First-principles data

[r2SCAN] Y5GeSe4 (Immm): states at the Fermi level per eV per atom of its element (Y 4d) = 0.62, states at the Fermi level per eV per atom of its element (Ge 4s) = 0.005, states at the Fermi level per eV per atom of its element (Ge 4p) = 0.14, states at the Fermi level per eV per atom of its element (Se 4p) = 0.068
[r2SCAN+rVV10] monoclinic RbPuSnTe₃ (P2₁/m, #11): mean Bader charge (Rb) = 0.80 e, mean Bader charge (Pu) = 1.59 e, mean Bader charge (Sn) = 0.49 e, mean Bader charge (Te) = -0.96 e